First-principles data

KLi₃O₄Ti (P-1, #2) was studied in r2SCAN meta-GGA, where its average net Bader charge per K atom equals 0.81 e, its average net Bader charge per Li atom equals 0.89 e, its average net Bader charge per Ti atom equals 2.16 e and its average net Bader charge per O atom equals -1.41 e.
CrFe₃Sc₂ (P6₃/mmc, #194) was studied in r2SCAN meta-GGA, where its average net Bader charge per Sc atom equals 1.43 e, its average net Bader charge per Cr atom equals -0.20 e and its average net Bader charge per Fe atom equals -0.89 e.
Within r2SCAN+rVV10, AsCl₁₂Rb₄Rh (P4/mmm, #123) is found to have an average net Bader charge per Rb atom of 0.87 e, an average net Bader charge per Rh atom of 1.07 e, an average net Bader charge per As atom of 1.70 e and an average net Bader charge per Cl atom of -0.52 e.
Within r2SCAN+rVV10, C12H16Cl3Cu3N4 (P-1) is found to have an average net Bader charge per N atom of -1.30 e, an average net Bader charge per H atom of 0.07 e, an average net Bader charge per Cu atom of 0.67 e, an average net Bader charge per C atom of 0.34 e and an average net Bader charge per Cl atom of -0.67 e.
Within r2SCAN meta-GGA, As₃La₂PdPt₄ (P-4m2, #115) is found to have an average net Bader charge per La atom of 1.70 e, an average net Bader charge per Pd atom of -0.27 e, an average net Bader charge per Pt atom of -0.73 e and an average net Bader charge per As atom of -0.06 e.
Al₃FeIn₂Y₃ (P-62m, #189) was studied in r2SCAN meta-GGA, where its average net Bader charge per Y atom equals 1.55 e, its average net Bader charge per Fe atom equals -1.49 e, its average net Bader charge per In atom equals -1.78 e and its average net Bader charge per Al atom equals 0.14 e.
Within r2SCAN+rVV10, C₆H₁₂BNO₆ (C222₁, #20) is found to have an average net Bader charge per C atom of 0.72 e, an average net Bader charge per H atom of 0.20 e, an average net Bader charge per B atom of 2.42 e, an average net Bader charge per O atom of -1.33 e and an average net Bader charge per N atom of -1.16 e.
Within r2SCAN meta-GGA, CaIn₃La₁₂ (P4/mmm, #123) is found to have an average net Bader charge per Ca atom of 0.96 e, an average net Bader charge per La atom of 0.35 e and an average net Bader charge per In atom of -1.71 e.
Within r2SCAN meta-GGA, Pt₄RhRu₄ (I4/mmm, #139) is found to have an average net Bader charge per Ru atom of 0.30 e, an average net Bader charge per Rh atom of 0.09 e and an average net Bader charge per Pt atom of -0.33 e.
GeNaScTe₃ (P2₁/m, #11) was studied in r2SCAN+rVV10, where its average net Bader charge per Na atom equals 0.86 e, its average net Bader charge per Sc atom equals 1.70 e, its average net Bader charge per Ge atom equals 0.26 e and its average net Bader charge per Te atom equals -0.94 e.
Within r2SCAN+U, AgCl₆PuTl (P-31c, #163) is found to have an average net Bader charge per Tl atom of 0.82 e, an average net Bader charge per Ag atom of 0.65 e, an average net Bader charge per Pu atom of 2.30 e and an average net Bader charge per Cl atom of -0.63 e.
Ca₃In₃IrSn₂ (P-62m, #189) was studied in r2SCAN meta-GGA, where its average net Bader charge per Ca atom equals 1.36 e, its average net Bader charge per Ir atom equals -1.63 e, its average net Bader charge per In atom equals 0.05 e and its average net Bader charge per Sn atom equals -1.31 e.